Computed values

Calculations on the (W_Hf–N_O) defect complex in hafnium zirconate in Pc, No. 7 (polar ortho. phase, Hf and Zr (001) planes stacked alternately, O site of coordination number 3, net charge 0, C1 defect symmetry) with DFT (r2SCAN) yield a bond length r(N–W) in the defect centre of 1.779 Å and a total spin moment m_spin of 1 μB.